Computed values

* SrCd2O3 (Cmmm): PBEsol (remark: doubtful: two programs disagree under PBEsol; without LO-TO splitting) ω_max(Γ) 560 1/cm
* PtPdIn (C2/m): AM05 D(E) averaged from about 0.2 eV below to about 0.2 eV above EF 0.334 states/eV per atom
* Ni6TaSb (Cmmm), using the Ni6BiSb cell parameters: PET-OMat-S (machine-learned potential) (remark: without LO-TO splitting) ω_max(Γ) 223 1/cm
* Bi4P2Se3 (P-3m1): LDA elastic constant C33 71.70 GPa, elastic constant C44 45.17 GPa, Poisson's ratio from the Hill-averaged bulk and shear moduli 0.225
* MgWS4 (P2/c): r2SCAN (remark: doubtful: the gap is so narrow that the bands may be crossed or inverted) calculated energy band gap 0.1 eV
* Ni3In (P63/mmc), -0.8% uniaxial strain along [1-100]: HISS (remark: doubtful: the cell isn't fully relaxed) D(E) averaged from about 0.2 eV below to about 0.2 eV above EF 0.249 states/eV per atom, spin polarization around the Fermi energy -5.88 %, highest spin moment of any atom 0.997 μB, E_strain -2.699 meV/atom, σ (uniaxial, tension positive) 3.134 GPa
* Ba3Al2Zn (P4/mmm): AM05 D(E) averaged from about 0.2 eV below to about 0.2 eV above EF 0.774 states/eV per atom
* KLi2P (Fm-3m): PET-OMat-S+D3(BJ) (machine-learned potential) compression modulus 37 GPa
* WV4 (P-1): r2SCAN calculated energy band gap 0.0 eV
* SrZrRhAl (F-43m): PBEsol Poisson's ratio from the Hill-averaged bulk and shear moduli 0.405, longitudinal sound speed in the polycrystalline material 4.331 km/s, polycrystalline transverse sound velocity 1.730 km/s, elastic-constant Debye temperature TD 218.4 K
* TiTaMnNi (F-43m), +0.5% (001) biaxial strain: r2SCAN (remark: without LO-TO splitting) ω_max(Γ) 266 1/cm
* ZrNbRuC (P-6m2): LDA formation energy -0.5 eV atom⁻¹